First-principles data

alpha-As₂Te₃ (C2/m), point defect Pt_As, Wyckoff position 4i, 6-fold coordinated by Te, average bond length 2.87 Å
functional: r²SCAN+rVV10
Bader charge of the Pt atom in charge state +1: -0.35 e

c-BN, point defect Pt_B
functional: DFT (r2SCAN)
Bader charge of the Pt atom in charge state +3: 1.27 e
Bader charge of the Pt atom in charge state +2: 1.15 e
Bader charge of the Pt atom in charge state 0: 0.83 e
Bader charge of the Pt atom in charge state -1: 0.59 e
Bader charge of the Pt atom in charge state -2: 0.32 e
Bader charge of the Pt atom in charge state -3: 0.05 e

fluorite CeO₂, point defect Ptᵢ
functional: DFT (r2SCAN)
Bader charge of the Pt atom in charge state +6: 1.64 e
Bader charge of the Pt atom in charge state +4: 1.39 e
Bader charge of the Pt atom in charge state +2: 0.89 e

luzonite Ga₀.₇₅Al₀.₂₅As (P4̄3m), point defect Ptᵢ, alloy with an ordered atomic arrangement
functional: DFT (r2SCAN)
Bader charge of the Pt atom in charge state +1: -0.81 e
Bader charge of the Pt atom in charge state 0: -0.84 e

hafnon (HfSiO₄), point defect Pt_Hf
functional: DFT (r2SCAN)
Bader charge of the Pt atom in charge state 0: 1.74 e
Bader charge of the Pt atom in charge state -1: 1.47 e
Bader charge of the Pt atom in charge state -2: 1.07 e
Bader charge of the Pt atom in charge state -4: -0.21 e